DFT results

## PtSi2 [#58], iridium at the platinum position (Ir(Pt)), 1 in every 8 substituted
r2SCAN+rVV10+SOC results
substitution energy: 0.02 eV

## Ta3B2 [#127], calcium at the tantalum position (Ca(Ta)) (12-fold site), 1 in every 18 substituted
r2SCAN+SOC results
substitution energy: 4.56 eV

## Ta4GaP [#124], lead at the gallium position (Pb(Ga)), 1 in every 4 substituted
MACE-MPA-0 (machine-learned potential) results
substitution energy: 3.17 eV

## RhCuAl2 [Fm-3m], Sn substituting for Al, 1 in 16
MACE-MPA-0 (machine-learned potential) results
substitution energy: 1.63 eV

## Zr6NbMoC8 [C2/m], S substituting for C (site 2 of 4), 1 in 24
GGA-PBEsol results
remark: doubtful: the cell's symmetry or starting geometry may have kept it from a lower structure
substitution energy: -1.14 eV

## B7P2As3Sb2 [#160], germanium at the phosphorus position (Ge(P)) (site 1 of 2), 1 in every 6 substituted
optB86b-vdW results
remark: doubtful: it includes the strain energy of another functional's geometry
substitution energy: 1.25 eV

## Pb2ZrTiO6 [#8], nitrogen at the oxygen position (N(O)) (next to 2 Zr), 1 in every 18 substituted
GGA-PBEsol results
substitution energy: 5.21 eV

## MgO [Fm-3m], Au substituting for Mg, 1 in 16
GGA-PBEsol results
substitution energy: 7.85 eV

## NiAl8 [I4/mmm], Sn substituting for Al (next to 11 Al and 1 Ni), 1 in 24
WC results
remark: doubtful: it includes the strain energy of another functional's geometry
substitution energy: 0.80 eV

## Ba2Pt5Au5 [#47], copper at the gold position (Cu(Au)) (6-fold site), 1 in every 10 substituted
PET-OMat-S (machine-learned potential) results
substitution energy: 0.18 eV

## Ni3Si [Pm-3m], Al substituting for Ni, 1 in 24
GGA-PBEsol results
substitution energy: -0.16 eV

## GeSe2 [Fdd2], Be substituting for Ge (site 2 of 2), 1 in 12
GGA-PBEsol results
substitution energy: 0.39 eV